First-principles data

When Co5LaP2 (space group Immm) is calculated with DFT (r2SCAN), the average Bader charge of La is 1.45 e, the average Bader charge of Co is -0.01 e and the average Bader charge of P is -0.70 e.
When Sn3Pt2 (space group P63/mmc) is calculated with DFT (r2SCAN), the average Bader charge of Pt is -1.15 e and the average Bader charge of Sn is 0.76 e.
When CoMnB2 (space group Pmn21) is calculated with DFT (r2SCAN), the average Bader charge of Mn is 0.75 e, the average Bader charge of Co is 0.22 e and the average Bader charge of B is -0.48 e.
We ran DFT (r2SCAN) on Al3Pd2Ba (space group Cmcm) and found that its average Bader charge of Ba is 1.12 e, its average Bader charge of Pd is -2.19 e and its average Bader charge of Al is 1.09 e.
We ran r2SCAN+rVV10 on C12OBr10 (space group P-1) and found that its average Bader charge of C is 0.09 e, its average Bader charge of O is -1.19 e and its average Bader charge of Br is 0.00 e.
We ran DFT (r2SCAN) on Zn3RhCa3 (space group C2/m) and found that its average Bader charge of Ca is 1.32 e, its average Bader charge of Rh is -1.48 e and its average Bader charge of Zn is -0.83 e.
We ran DFT (r2SCAN) on In4AuRhSr2 (space group Amm2) and found that its average Bader charge of Sr is 1.36 e, its average Bader charge of Rh is -1.17 e, its average Bader charge of Au is -1.33 e and its average Bader charge of In is -0.06 e.
When β-BaP2O6 is calculated with DFT (r2SCAN), the average Bader charge of Ba is 1.73 e, the average Bader charge of P is 3.85 e and the average Bader charge of O is -1.57 e.